DFT results

Within SCAN, the (11-20) surface of NaBeP (space group P-6m2) (9.1 Å film) is found to have a theoretical VBM–CBM gap of 0.89 eV.
The (010) surface of Sr2Ag2Ge (space group C2/c) (8.9 Å film) was studied in HSE06, where its theoretical VBM–CBM gap equals 0.00 eV.
A (110) slab of Co₄Pt (space group I4/m, #87) (film 4.0 angstroms in thickness) was studied in PBEsol+DMFT, where its theoretical VBM–CBM gap equals 0.00 eV.
Within HSE06+D3(BJ), a 2D sheet of Mo₃VSe₇Te (space group Cm, #8) (1-layer slab) is found to have a theoretical VBM–CBM gap of 0.00 eV.
Mn₂Fe₄Co (space group C2, #5) was studied in r²SCAN, where its theoretical VBM–CBM gap equals 0.00 eV.
Within r²SCAN, Ag₇Al₃ (space group Pmm2, #25) is found to have a theoretical VBM–CBM gap of 0.00 eV.
A (100)-oriented film of LaPdGaAl₂ (approximately 9 Å in thickness, {100}-oriented with respect to the parent tetragonal axes) was studied in BEEF-vdW, where its theoretical VBM–CBM gap equals 0.00 eV.
Within HISS, Na₅GaGe₂ (space group P2₁/m, #11) is found to have a theoretical VBM–CBM gap of 0.60 eV.